| compound | symmetry | system | method | remark | result |
|---|---|---|---|---|---|
| rock-salt potassium fluoride | - | at 12 GPa | r2SCAN | doubtful | hole mass (harmonic mean over directions) 2.531 m_e |
| Ta3NbO10 | No. 6 | - | PET-OMAD-S (machine-learned potential) | - | volume 13.8 Å³/atom |
| HfMoN2 | No. 187 | - | MACE-MPA-0 (machine-learned potential) | - | bulk modulus 280 GPa |
| CaAgP | P-62m | +1.5% uniaxial strain along [0001], other dimensions held | PBE | - | mean distance to the nearest neighbour 2.772 Å; shortest distance from P to its first shell of neighbours 2.689 Å; longest distance from P to its first shell of neighbours 3.017 Å |